| formula | system | theory | mass-weighted displacement ΔQ between charge states 0 and -1 [amu^½ Å] | largest shift in atomic position between the relaxed 0 and -1 charge states [Å] |
|---|---|---|---|---|
| zircon-type ZrSiO4 | lanthanum incorporated on the zirconium sublattice (LaZr), total magnetic moment 1 μB for q = 0 and 0 μB for q = -1 | DD-r2SCAN | 3.16 | 0.40 |